DFT results

At the HSE06 (relaxed in HSE06) level, interstitial O in amorphous InGaZnO4 (cooled at 270 K/ps) (at a site where it rests at charge 0 as a peroxide ion, with O bonded to Ga at 2.05 Å, and O bonded to Zn at 1.98 Å, In at 2.28 Å, In at 2.29 Å) (remark: a learned potential made the glass; not checked against measurements, and a related check on crystals missed; the RPA puts such levels lower in energy; one site in one model; includes a lasting rearrangement of the glass) shows a (0/-2) defect level below the bottom of the conduction band of 1.23 eV.

At the hybrid DFT (HSE06) level, N on O's site in amorphous In-Ga-Zn oxide (In:Ga:Zn = 1:1:2) (at an O site originally bonded to In at 2.04 Å, Zn at 2.07 Å, Zn at 2.10 Å, In at 2.17 Å) (remark: a learned potential made the glass; not checked against measurements, and a related check on crystals missed; the RPA puts such levels lower in energy; one site in one model) shows a (+1/-1) defect level below the bottom of the conduction band of 0.80 eV.

At the hybrid DFT (HSE06) level, a substitutional nitrogen impurity (N_O) in an amorphous oxide of Ga and Zn in the atomic ratio 1:1 (on a host O site, original nearest neighbours Ga (1.92 Å), Ga (1.96 Å), Zn (2.00 Å) and Zn (2.21 Å)) (remark: a learned potential made the glass; not checked against measurements, and a related check on crystals missed; the RPA puts such levels lower in energy; one site in one model) shows a (+1/-1) defect level below the bottom of the conduction band of 1.84 eV.